DFT results

Task: estimate the ωB97M-V/SMD//B3LYP-D4 result for the conversion of Si(CH₃)₂(CH₂Cl)(OSiH₃) and H₃PO₄ to Si(CH₃)₂(CH₂Cl)(OP(O)(OH)₂) and SiH₃(OH) in aqueous medium (in pure water, 1 M undissociated molecules, continuum solvation only) (remark: checked against only a few measurements).
Answer: Gibbs energy of reaction at 25 °C 3.7 kJ/mol and electronic energy of reaction -0.3 kJ/mol

Task: estimate the ωB97M-V/C-PCM//B3LYP-D4 result for the conversion of H₃PO₄ and Si(OH)₂(CF₃)(OSiH₃) to Si(OH)₂(CF₃)(OP(O)(OH)₂) and SiH₃(OH) in aqueous medium (in pure water, 1 M undissociated molecules, continuum solvation only) (remark: checked against only a few measurements).
Answer: Gibbs energy of reaction at 25 °C 24.0 kJ/mol